DFT results

Co substituting for Al at the Σ5 (310)[001] symmetric tilt grain boundary in IrAl with the CsCl structure, most stable site, one solute atom per 0.85 nm²; r²SCAN; solute-to-nearest-Al distance for the Co solute 2.38 Å; solute-to-nearest-Ir distance for the Co solute 2.58 Å; atoms-in-molecules (AIM) charge of the Co solute atom 0.15 e; local magnetic moment of the Co solute from Hirshfeld analysis 1.86 Bohr magnetons; volume of the Voronoi polyhedron around the Co solute 14.5 Å^3